First-principles data

formula & symmetry & method & mean density of states in a window of roughly ±0.4 eV centred on EF [states/eV per atom] \\
\hline
Ru & R-3m & hybrid DFT (HSE06) & 0.693 \\